Simulation summary

Compound & Symmetry & Case & Functional & Remark & Result \\
\hline
In$_4$Al$_4$NAs$_7$ & R3m & - & r2SCAN & - & ΔH$_f$ -0.43 eV/atom \\
SrPb$_2$SnTe$_4$ & P4/mmm & - & evGW0@PBEsol & - & calculated band-gap energy 0.71 eV \\
Sc$_4$Ir$_2$Au & R$\bar{3}$m & - & LDA & doubtful: it includes the strain energy of another functional's geometry & ΔH$_f$ -0.85 eV/atom \\
Al$_2$Si$_2$AsP & Cm & - & r2SCAN & - & static dielectric constant 10.7 \\
chalcopyrite CuTlTe$_2$ & - & - & PET-MAD-S 1.6 (machine-learned potential) & - & lowest zone-centre optic mode frequency (negative when imaginary) 44.91 cm⁻¹ \\
SnGeSi & P$\bar{3}$m1 & (0001) plane strained biaxially by +3% & PBEsol & - & volume per atom 26.6 Å^3/atom \\
Ba$_2$IrNiO$_6$ & Fm$\bar{3}$m & - & PBEsol & - & mass density 8.182 g/cm³; nearest-neighbor distance averaged over all atoms 2.130 Å; lattice parameter a 7.961 Å; ⟨d$_{NN}$⟩ (Ba site, 12-fold coordination) 2.815 Å \\
Ta$_3$N & P$\bar{6}$m2 & - & rMS-RPBEl & - & density of states within about 0.2 eV of the Fermi energy 0.725 states/eV per atom; Fermi velocity averaged over the Fermi surface 3.918 10⁵ m/s \\
RuPtO$_4$ & Cmmm & (001) plane strained biaxially by +1.2% & PBEsol+DMFT & - & long-time d-shell moment in the paramagnet (maximum over sites) 1.370 Bohr magnetons; largest equal-time local magnetic moment of any d shell 1.903 Bohr magnetons \\
AlB$_2$ & P6/mmm & under uniaxial strain of -1% in the [0001] direction & LDA & - & volume per atom 8.2 Å^3/atom \\
Sr$_2$CdI$_6$ & P$\bar{3}$1m & - & r²SCAN+D3(BJ) & - & volume per atom 42.9 Å^3/atom \\
Sb$_2$O$_2$Se & I4/mmm & - & MS0 & - & ΔH$_f$ -0.87 eV/atom \\